Calculations on Ti-site Ni in tetragonal SrTiO3 [I4/mcm, no. 140] (charge -2, spin 1, about C4h symmetry, nucleus: Ni with 6 O at 2.04 Å, part of the defect and with the most spin) with PBEsol on HSE06 geometries (remark: transition-metal guests' couplings missed their lab check; much of the isotropic part may be the PAW potential's error; some of the distortion may be the host's own; the orbital term is left out, and may be large) yield an isotropic ⁶¹Ni hyperfine coupling a of 59.3 MHz.